DFT-PBE predicts that NiNbSi (P4/nmm, no. 129) has an average DOS within approximately ±0.4 eV of the Fermi level of 0.778 states/eV per atom and an energy relative to the ordered F-43m structure of 314.8 meV/atom.
DFT-PBEsol gives Ru4NbTaSc2Si4 (Pm, no. 6) (+3.38% [001]/[100] shear strain) an average DOS within approximately ±0.4 eV of the Fermi level of 0.579 states/eV per atom.